Simulation summary

crystal; symmetry; system; method; remark; result
AlPt2Mn; P4/mmm, No. 123; (110) surface, 16.1 Å thick film; DFT (PBEsol); not the ground state; "nearest-neighbor distance averaged over all atoms 2.605 Å; vertical distance between the film's topmost and bottommost nuclei 14.59 Å; minimum interatomic distance 2.467 Å"
AgSc4Mg; -; (101) thin film, thickness ~13 Å, Zr replacing the outermost Sc atoms; DFT (PBEsol); -; "nearest-neighbor distance averaged over all atoms 3.009 Å; thickness between the outermost atoms 11.12 Å; distance from a substituted site to the nearest host atom in the film 2.970 Å"
Ni4PdCo2; R3m, No. 160; (11-20) surface, 3.8 Å thick film; DFT (PBEsol); -; "nearest-neighbor distance averaged over all atoms 2.336 Å; vertical distance between the film's topmost and bottommost nuclei 2.804 Å; minimum interatomic distance 2.202 Å"
GaNiSc2; -; (110) thin film, approximately 9 Å thick, indexed in the ordered unit cell, with Cu on the outermost Ni sites; DFT (PBEsol); -; "nearest-neighbor distance averaged over all atoms 2.631 Å; thickness between the outermost atoms 6.915 Å; distance from a substituted site to the nearest host atom in the film 2.593 Å"
NiPd2Pt3Co4; P4/mmm, No. 123; (110) surface, 5.6 Å thick film; DFT (PBEsol); -; "nearest-neighbor distance averaged over all atoms 2.558 Å; vertical distance between the film's topmost and bottommost nuclei 3.775 Å; minimum interatomic distance 2.502 Å"
BiSn2Zn; R3m, No. 160; (11-20) surface, 6.5 Å thick film; DFT (r2SCAN); -; "nearest-neighbor distance averaged over all atoms 2.820 Å; vertical distance between the film's topmost and bottommost nuclei 5.185 Å; minimum interatomic distance 2.702 Å"
InRh3; Pmmn, No. 59; (100) surface, 6.8 Å thick film; DFT (r2SCAN); -; "nearest-neighbor distance averaged over all atoms 2.701 Å; vertical distance between the film's topmost and bottommost nuclei 5.005 Å; minimum interatomic distance 2.676 Å"
Co3Fe4; I4/mmm, No. 139; (101) surface, 8.3 Å thick film; DFT (r2SCAN); -; "nearest-neighbor distance averaged over all atoms 2.394 Å; vertical distance between the film's topmost and bottommost nuclei 7.844 Å; minimum interatomic distance 2.357 Å"